Hf1 In2 [No. 123] was studied in GGA-PBEsol (remark: doubtful: two programs disagree under PBEsol), where its phonon contribution to the basal-plane electrical resistivity at 300 K equals 13.40 micro-ohm cm.